Calculated properties

Compound & System & Theory & Remark & Result \\
\hline
CH3C(C)C(C)CH3 adsorbed on Ru(0001) & - & rev-vdW-DF2 & this method missed its lab check & formation energy (reference species: CH$_{4}$(g), H$_{2}$(g)) 4.16 eV \\
gas-phase dissociative electron attachment e⁻ + ZnH(NEt2) → ZnH⁻ + NEt2 & - & ωB97M-V//ωB97X-D3(BJ) & not checked against measurements & reaction threshold energy from thermochemistry at 0 K 2.22 eV \\
gas-phase dissociation GaCl(NMe3)⁺ → Ga(NMe3)⁺ + Cl & - & ωB97M-V//ωB97X-D3(BJ) & not checked against measurements & ΔE of dissociation at 0 K 1.82 eV \\
AlH(CH3)2 + RuCl2(CO)3 → AlH(CH3)2Cl + RuCl(CO)3 reaction with all species adsorbed on Al-terminated RuAl(100) & - & RPBE//rev-vdW-DF2 & this method puts whole depositions too far uphill & reaction energy at infinite separation of the adsorbed species -0.35 eV \\
gas-phase dissociative electron attachment e⁻ + AlMe2(acac) → AlMe(acac) + CH3⁻ & acac: acetylacetonato & ωB97M-V//ωB97X-D3(BJ) & not checked against measurements & reaction threshold energy from thermochemistry at 0 K 3.84 eV \\
interstitial H in amorphous In-Zn oxide (In:Zn = 2:1) & 168-atom sample no. 5 & r²SCAN + transition-state theory & a learned potential made the glass; not checked against measurements & ratio of proton to deuteron diffusivity at 100 °C 1.6; ratio of proton to deuteron diffusivity at 200 °C 1.6; ratio of proton to deuteron diffusivity at 300 °C 1.5; ratio of proton to deuteron diffusivity at 400 °C 1.4 \\
gas-phase reaction Al(CH3)3 + Si(NH2)4 → Al(CH3)2(NH2) + Si(CH3)(NH2)3 & second reactant: a molecular model of an amino group; surface modeled: silicon nitride & transition-state theory with Eckart tunneling on PBE0-D3(BJ)//ωB97X-D3(BJ) & not checked against measurements & log₁₀[k$_{∞}$(100 °C)/(cm³ molec⁻¹ s⁻¹)] -19.7; log₁₀[k$_{∞}$(200 °C)/(cm³ molec⁻¹ s⁻¹)] -18.8; log₁₀[k$_{∞}$(300 °C)/(cm³ molec⁻¹ s⁻¹)] -18.2; log₁₀[k$_{∞}$(400 °C)/(cm³ molec⁻¹ s⁻¹)] -17.8 \\
Rh(C2H4)Cp adsorbed on Rh(111) & - & rev-vdW-DF2 & this method missed its lab check & formation energy, ΔE$_{form}$, using solid Rh, CH$_{4}$ gas and H$_{2}$ gas as references 6.25 eV \\
porous low-k organosilicate glass (SiCOH) with two methyl groups per three Si atoms (simulated as Si$_{27}$C$_{18}$O$_{45}$H$_{54}$) & reaction Si-O + HBr → Si-Br + H-O of one molecule with one Si-O bond, bond with the minimum transition-state energy among those sampled & r²SCAN+rVV10 & barely checked against measurements; the glass is a bond-switching model; probably about 0.2 eV too low, to judge by coupled cluster on molecules & barrier to reaction from the molecule's energetically most favourable state beside the bond 1.08 eV \\
gaseous GaMe3(PH3)⁺ & doublet, cation of: trimethyl(phosphine)gallium & ωB97X-D3(BJ) & - & Hirshfeld atomic charge of Ga 0.48 e; least positive Hirshfeld group charge among the methyl ligands -0.06 e; maximum Hirshfeld charge on a single methyl ligand 0.23 e; net Hirshfeld charge of the phosphine fragment 0.41 e; Hirshfeld spin population on the Ga atom 0.13; lowest Hirshfeld spin population among the CH3 ligands 0.05 \\
amorphous phase of In-Ga-Zn-O with 1:1:2 cation stoichiometry & O vacancy (charge +1; the missing O was bonded to 1 Ga and 3 Zn; nearest metals Ga at 1.8 Å, Zn at 2.1 Å, Zn at 2.2 Å, Zn at 2.2 Å and In at 2.9 Å) & HSE06 on r²SCAN geometries & not checked against measurements; a learned potential made the glass; it may ionize in a larger cell; this form is never the stable one in HSE06 & RMS field spread σ$_{B}$ of the whole In, Ga and H EPR hyperfine pattern about its center of gravity 40.6 mT; square root of the second central moment of the full EPR spectrum due to In, Ga and H hyperfine interactions without the nucleus contributing most 12.2 mT; normalized participation ratio of the spin density (~160-atom cell) 0.064 \\
NiPr$_{2}$⁻ + SiCl$_{2}$ fragmentation channel in DEA to gaseous SiCl$_{2}$(NiPr$_{2}$) & - & ωB97M-V//ωB97X-D3(BJ) & not checked against measurements & reaction threshold energy from thermochemistry at 0 K 1.30 eV \\
a-InGaZnO$_{4}$ at a low density of 5.53 g/cm³ & Ga atom (bonded to 4 O; 3.69 Å from the defect) at an O vacancy holding one H (charge +1; as H on metal; the missing O was bonded to 3 In and 1 Zn; nearest metals In at 1.8 Å, In at 2.5 Å, In at 2.8 Å, In at 2.9 Å and Zn at 3.0 Å) & HSE06 on r²SCAN geometries & such values missed their lab check; a learned potential made the glass & C_Q(⁷¹Ga) 24.3 MHz \\
O vacancy near the interface of SiO$_{2}$ on a Si$_{0.5}$Ge$_{0.5}$(001) layer strained to the Si lattice & 0.7 Å deep in the a-SiO$_{2}$ layer measured from interface 2, bonded to 2 Si & HSE06 hybrid DFT & one site in one model; one charge is only metastable; includes a wider rearrangement of the stack; the carrier is trapped on other atoms nearby; not converged with the cell's size; this method missed its lab check & (-1/-2) charge transition level above the VBM of amorphous SiO$_{2}$ 5.56 eV; depth of the (-1/-2) defect level below the conduction band edge of amorphous SiO$_{2}$ 1.91 eV \\
*Si(CH$_{3}$)(OC(CF$_{3}$)(CHC(CF$_{3}$)(O))) → *SiOC(CF$_{3}$)(CHC(CF$_{3}$)(O)) + *CH$_{3}$ step on copper (111) & - & r²SCAN+rVV10//rev-vdW-DF2 & not checked against measurements & reaction energy at infinite separation of the adsorbed species 1.21 eV \\
asymmetric Σ3 (771)/(113) tilt boundary about [1$\bar{1}$0] in rock-salt-structured TiN & - & RPBE & not checked against measurements; the cut leaves faces that lie above the crystal's plain ones & work of separation (W$_{sep}$) 3.46 J/m² \\